Simulation summary

LAK gives SnSi5C6 in Cm, no. 8 ((001) in-plane biaxial strain of -3.6%, no out-of-plane cell relaxation) a theoretical smallest direct gap of 3.382 eV. PBEsol gives AgCuZn2 in P4/mmm, no. 123 a volume of 13.6 Å³ per atom. PET-OMat-S (machine-learned potential) predicts that Y3Sc3AlN7 in R3m, no. 160 has a shear modulus (Hill average) of 113.5 GPa, a Young's modulus (Hill average) of 279.7 GPa, an elastic constant C11 of 327.3 GPa, an elastic constant C12 of 111.1 GPa, an elastic constant C13 of 80.68 GPa and an elastic constant C33 of 370.0 GPa. PBEsol gives CrHfCN in Pm, no. 6 (in the CrTiCN lattice) a mean distance to the nearest neighbour of 2.029 Å and a mean distance from the Hf site to its 6 nearest neighbours of 2.147 Å.